Compound	Space group	System	Method	Remark	Formation energy E_f [eV]
Zr2IBr5	Amm2	neutral I_Br (site 2 of 3), 32-atom cell, μi = μi(pure element)	r2SCAN+D3(BJ)	-	0.60
Ga5NPAs3	Cm	neutral H_i, 30-atom cell, μi = μi(pure element)	LDA	doubtful: it includes the strain energy of another functional's geometry	-0.67
La4GePTe2	P2/m	neutral V_La (next to 1 Ge, 2 P and 3 Te), 32-atom cell, μi = μi(pure element)	PBEsol	-	4.20
CoFeLaB2	I-4m2	neutral Co_B, 25-atom cell, μi = μi(pure element)	PBEsol	-	2.29
BiAu3Sr2	Fmmm	neutral V_Au (site 1 of 2), 36-atom cell, μi = μi(pure element)	PBEsol	-	1.04
CuInTe2	Pmn21	neutral Cu-on-Te antisite (next to 3 Cu and 1 In), 32-atom cell, from the pure elements	HSE06	doubtful: it includes the strain energy of another functional's geometry	2.11
Sn2Zn2NaK3	Pm	neutral V_K (site 2 of 3), 32-atom cell, μi = μi(pure element)	HSE06	doubtful: it includes the strain energy of another functional's geometry	1.35
Ni2PdIrSi2	P4mm	neutral Pd_Ni, 24-atom cell, μi = μi(pure element)	PET-OMat-S (machine-learned potential)	-	0.47
Ag7Au4Sb	C2/m	neutral Ag_i, 36-atom cell, μi = μi(pure element)	PET-OMat-S (machine-learned potential)	-	2.10
WTa3	R-3m	neutral Ta_W, 32-atom simulation cell, W-rich chemical potentials	vdW-DF-C09	doubtful: it includes the strain energy of another functional's geometry	0.10
NpB2	P6/mmm	neutral Np vacancy, 24-atom cell, B-rich	r2SCAN	doubtful	2.41
TlGeF2Br	P-1	neutral V_Tl, 30-atom cell, μi = μi(pure element)	rVV10	doubtful: this method may have relaxed the cell to another structure than the given one	2.60
Hf2Nb2CN3	P2/m	neutral B interstitial, 32-atom cell, from the pure elements	PET-OMAD-S (machine-learned potential)	-	3.74
HCoO2	R-3m	neutral V_Co, 64-atom cell, μi = μi(pure element)	HSE06	doubtful: it includes the strain energy of another functional's geometry	8.20
InY2La	I-4m2	neutral V_La, 36-atom cell, μi = μi(pure element)	vdW-DF3-opt1	doubtful: it includes the strain energy of another functional's geometry	1.73
OsBaTeO6	P312	neutral V_O, 27-atom cell, μi = μi(pure element)	rSCAN	doubtful: it includes the strain energy of another functional's geometry	3.40
GeSi6C	Amm2	neutral V_Si (next to 1 C), 64-atom cell, μi = μi(pure element)	mBEEF	doubtful: it includes the strain energy of another functional's geometry	2.57
Ti3Cu2O8	C2/m	neutral V_Ti (site 1 of 2), 26-atom cell, μi = μi(pure element)	r2SCAN+D3(BJ)	not the ground state; doubtful: it includes the strain energy of another functional's geometry	12.76
LaTlI	-	neutral I-on-Tl antisite in a sheet, 24-atom cell, from the pure elements	BEEF-vdW	doubtful: it includes the strain energy of another functional's geometry	0.05
Si5C3	P3m1	neutral C_i, 32-atom simulation cell, Si-rich chemical potentials	PBEsol	-	1.09
Pd5La2Ge2	P4/mmm	neutral Pd_La (12-fold site), 36-atom cell, μi = μi(pure element)	PET-OMat-S (machine-learned potential)	-	2.63
AgAuF6	P312	neutral Ag_i, 24-atom cell, μi = μi(pure element)	SevenNet-l3i5 (machine-learned potential)	-	-1.27
Mn3Ge	I4/mmm	neutral V_Ge, 32-atom simulation cell, Mn-rich chemical potentials	BLYP	doubtful: it includes the strain energy of another functional's geometry	1.53
ZrS2	C2/m	neutral V_Zr (site 1 of 2), 36-atom simulation cell, S-rich chemical potentials	HSE06	doubtful: it includes the strain energy of another functional's geometry	3.07